Calculated properties

compound; space group; case; functional; remark; result
added nickel atom in borosilicate glass with B:Si = 4:15; -; +2 charge state, Fermi level at the middle of the gap, averaged over supercells using the most stable site in each; DD-PBE0 on r²SCAN geometries; "not checked against measurements; the glass is a bond-switching model"; solution energy relative to an isolated Ni atom -1.20 eV
iridium monosilicide (IrSi); Pnma; In substitutional on Si (InSi); r²SCAN; not checked against measurements; solution energy of In relative to bulk In and bulk Si 1.89 eV